Computed values

Within LDA, gray selenium (remark: doubtful: it relaxed to a cell whose proportions differ from the given one's by over 8%) is found to have a ΔE (vs. P3221 phase) of -0.18 meV atom⁻¹, a G_Hill of 26.45 GPa, a modulus of elasticity (Hill average) of 64.76 GPa and a polycrystalline Poisson's ratio ν (Hill average) of 0.224. In the lab, it shows a shear modulus of 6.46 GPa (gray), a Young's modulus of 24 GPa and a Poisson's ratio of 0.27.